Calculations on the reaction AlH2Cl* → AlH2* + Cl* on Ru(0001) with r²SCAN+rVV10//rev-vdW-DF2 (remark: this method puts whole depositions too far uphill) yield a reaction energy (each species adsorbed separately) of 0.36 eV.
With r²SCAN+rVV10//rev-vdW-DF2, we obtain for the elementary step MoO2I2* + Si* → MoO2I* + SiI* on Mo(110) (remark: this method puts whole depositions too far uphill; a bond is so stretched that an adsorbate may be little more than its pieces) a reaction energy (each species adsorbed separately) of 1.07 eV.